| Crystal | Space group | System | Theory | Cell volume per atom [Å³/atom] |
|---|---|---|---|---|
| Al₃Ni₂CoRu₂ | R3m | uniaxial strain ∥ [11̄00]: +2% | PET-OMat-S (machine-learned potential) | 12.7 |
| TaBa₂O₄ | I4/mmm | uniaxial strain ∥ [001]: +0.8% | MACE-MPA-0 (machine-learned potential) | 17.0 |
| AgCoTi₄ | P4/mmm | - | mBEEF | 15.6 |
| Co₄SrBaP₈ | P4/mmm | at 6 GPa | r²SCAN | 16.0 |